Simulation summary

According to HSE06, H interstitial (H_i) near the interface, m-HfO$_{2}$(001) on a-SiO$_{2}$ (m-HfO$_{2}$ side, d = 5.6 Å from interface 2, q = +1: bonded to 1 O, q = -1: bonded to 3 Hf) (remark: one site in one model; the H stays a proton, with its electrons on the stack's own atoms; its depth differs with its charge; this method missed its lab check) has a Hubbard U of the defect level, U_eff, with q = 0 as the middle charge state of -2.83 eV. At the TASK level, a Si vacancy near the interface of pseudomorphic Si0.5Ge0.5 on Si(001) (7.7 Å into the Si0.5Ge0.5 from interface 1, at a site bonded to 2 Ge + 2 Si) (remark: one site in one model; the same calculation in HSE06 missed its lab check) shows a Hubbard U of the defect level, U_eff, with q = -1 as the middle charge state of 0.28 eV. At the r2SCAN level, one N atom replacing one O atom in a-InGaZnO$_{4}$ at a reduced density of 5.24 g/cm³ (O site, originally CN = 4 with r(Zn–O) = 1.99, 2.00 Å and r(In–O) = 2.05, 2.16 Å) (remark: a learned potential made the glass; not checked against measurements, and a related check on crystals missed; a single hole may be bound too weakly; one site in one model) shows an effective U of the defect of 0.36 eV. According to r2SCAN, vacant O site near the boundary between non-crystalline Al$_{2}$O$_{3}$ and non-crystalline InGaZnO$_{4}$ (layer: amorphous InGaZnO$_{4}$, distance from interface 2: 1.6 Å, bonded atoms: 2 In + 2 Zn) (remark: one site in one model; includes a wider rearrangement of the stack; not converged with the cell's size; a lower structure may be missing; the same calculation in HSE06 missed its lab check) has a Hubbard U of the defect level, U_eff, with q = +1 as the middle charge state of -0.91 eV. According to DD-PBE0, oxygen interstitial defect in amorphous In-Ga-Zn oxide of metal composition In:Ga:Zn = 5:1:3 (at a site where it rests at charge 0 as a peroxide ion, with O bonded to Ga at 1.92 Å, In at 2.46 Å, In at 2.61 Å, and O bonded to Zn at 2.11 Å, In at 2.15 Å) (remark: a learned potential made the glass; not checked against measurements, and a related check on crystals missed; a single hole may be bound too weakly; one site in one model) has an effective U of the defect of -0.31 eV. According to HSE06, an O vacancy near the interface of SiO2 on GaN(1-100) (5.4 Å into the amorphous SiO2 from interface 2, at a site bonded to 2 Si) (remark: one site in one model; this method missed its lab check) has a Hubbard U of the defect level, U_eff, with q = +1 as the middle charge state of -0.86 eV. According to HSE06, interstitial O near the interface of SiO2 on Si(110) (0.3 Å into the Si from interface 1, bonded to 3 Si at charge +2, bonded to 2 Si at charge 0) (remark: one site in one model; its depth differs with its charge; this method missed its lab check) has a Hubbard U of the defect level, U_eff, with q = +1 as the middle charge state of -1.61 eV. At the HISS level, interstitial H near the interface of amorphous Al2O3 on amorphous InGaZn4O7 (2.2 Å into the amorphous InGaZn4O7 from interface 1, bonded to 1 O at charge +1, bonded to 2 Ga at charge -1) (remark: one site in one model; the same calculation in HSE06 missed its lab check) shows a Hubbard U of the defect level, U_eff, with q = 0 as the middle charge state of -4.18 eV.